Calculated properties

- antifluorite dilithium oxide, Na substitutional on Li, 1 in every 16 substituted: DFT (PBEsol) substitution energy E_sub 1.8 eV
- NaSn2As2 (sodium tin arsenide) (space group R-3m), Ge substitutional on As, 1 in every 14 substituted: DFT (PBEsol) (remark: doubtful: it includes the strain energy of another functional's geometry) substitution energy E_sub 0.9 eV